Simulation summary

Compound; Space group; Method; Result
Sm3ReO7; Amm2; r2SCAN; total magnetic moment μ_tot excluding 4f electrons 0.00 μB per formula unit
TlScGa₂Br₆; R3; r²SCAN+rVV10; E_form -1.1 eV atom⁻¹